We ran r²SCAN on CrSiTi (P6̄2m) and found that its mean Bader charge (Ti) is 1.30 e, its mean Bader charge (Cr) is 0.19 e and its mean Bader charge (Si) is -1.50 e.

When Cs2CdSnCl6 (Fm-3m) is calculated with r2SCAN+rVV10, the mean Bader charge (Cs) is 0.89 e, the mean Bader charge (Cd) is 1.21 e, the mean Bader charge (Sn) is 1.37 e and the mean Bader charge (Cl) is -0.73 e.

When OScY₂Zn (P4/mmm) is calculated with r²SCAN, the mean Bader charge (Y) is 1.36 e, the mean Bader charge (Sc) is 1.19 e, the mean Bader charge (Zn) is -2.30 e and the mean Bader charge (O) is -1.61 e.

We ran r²SCAN on NbNi₁₄W (P4/mmm) and found that its mean Bader charge (Nb) is 1.30 e, its mean Bader charge (W) is 0.84 e and its mean Bader charge (Ni) is -0.15 e.

We ran r2SCAN+U on InO₆SbV (C2/c) and found that its mean Bader charge (In) is 2.07 e, its mean Bader charge (V) is 2.24 e, its mean Bader charge (Sb) is 3.07 e and its mean Bader charge (O) is -1.23 e.

When Al₉Mg₃Pd₂ (Immm) is calculated with r²SCAN, the mean Bader charge (Mg) is 1.58 e, the mean Bader charge (Pd) is -2.50 e and the mean Bader charge (Al) is 0.03 e.

We ran r²SCAN on Al₄Ba₂GaZn₃ (P4̄m2) and found that its mean Bader charge (Ba) is 1.16 e, its mean Bader charge (Zn) is -0.94 e, its mean Bader charge (Ga) is -1.08 e and its mean Bader charge (Al) is 0.40 e.

When Ir₉RhV₂ (P4/mmm) is calculated with r²SCAN, the mean Bader charge (V) is 1.41 e, the mean Bader charge (Rh) is 0.14 e and the mean Bader charge (Ir) is -0.33 e.

We ran r2SCAN+rVV10 on EuPRbSe₄ (P2₁/m) and found that its mean Bader charge (Rb) is 0.83 e, its mean Bader charge (Eu) is 1.50 e, its mean Bader charge (P) is 0.53 e and its mean Bader charge (Se) is -0.71 e.

We ran r²SCAN on Cu₂NiS₄Sn (C2) and found that its mean Bader charge (Cu) is 0.56 e, its mean Bader charge (Ni) is 0.73 e, its mean Bader charge (Sn) is 1.49 e and its mean Bader charge (S) is -0.83 e.

When Ac₂N₂S₂Zr (I4/mmm) is calculated with r²SCAN, the mean Bader charge (Ac) is 2.07 e, the mean Bader charge (Zr) is 2.30 e, the mean Bader charge (N) is -1.83 e and the mean Bader charge (S) is -1.39 e.

When Ti4Ta2Ga3C3 (C2/c) is calculated with r²SCAN, the mean Bader charge (Ti) is 1.50 e, the mean Bader charge (Ta) is 1.39 e, the mean Bader charge (Ga) is -0.88 e and the mean Bader charge (C) is -2.05 e.

When Cl₅P₄S₄Ta (P1̄) is calculated with r2SCAN+rVV10, the mean Bader charge (Ta) is 2.52 e, the mean Bader charge (P) is 0.64 e, the mean Bader charge (S) is -0.59 e and the mean Bader charge (Cl) is -0.54 e.

We ran r2SCAN+rVV10 on BaBi₂LaS₆ (P2₁/c) and found that its mean Bader charge (Ba) is 1.50 e, its mean Bader charge (La) is 1.93 e, its mean Bader charge (Bi) is 1.32 e and its mean Bader charge (S) is -1.01 e.

We ran r2SCAN+rVV10 on NiS₄Ta₂ (P3̄m1) and found that its mean Bader charge (Ni) is 0.63 e, its mean Bader charge (Ta) is 1.69 e and its mean Bader charge (S) is -1.00 e.

We ran r²SCAN on Al₅LaPtRh (Imm2) and found that its mean Bader charge (La) is 1.54 e, its mean Bader charge (Rh) is -4.10 e, its mean Bader charge (Pt) is -4.22 e and its mean Bader charge (Al) is 1.36 e.